With DFT (r2SCAN), we obtain for V6GeP (space group Pm-3, No. 200) a 3d-projected local density of states at the Fermi level per eV per vanadium atom of 1.13, a 4s-projected local density of states at the Fermi level per eV per germanium atom of 0.012, a 4p-projected local density of states at the Fermi level per eV per germanium atom of 0.12 and a 3p-projected local density of states at the Fermi level per eV per phosphorus atom of 0.072.

With DFT (r2SCAN), we obtain for Al3NiY2 (space group P63/mmc, No. 194) a 4d-projected local density of states at the Fermi level per eV per yttrium atom of 1.09, a 3d-projected local density of states at the Fermi level per eV per nickel atom of 0.78 and a 3p-projected local density of states at the Fermi level per eV per aluminum atom of 0.27.